DFT results

Task: estimate the DFT-LDA result for C4H5N3Se (P-1) (on the lattice of C4H5N3S) (remark: doubtful).
Answer: hole mass (harmonic mean over directions) 3.003 m_e

Q: What does DFT (PBEsol) give for scheelite-type lutetium orthovanadate (I41/a) (-0.8% biaxial strain in the (001) plane)?
A: The hole mass (harmonic mean over directions) is 1.959 m_e, the energy relative to the unstrained cell is 1.538 meV/atom and the mean in-plane stress, positive in tension is -2.487 GPa.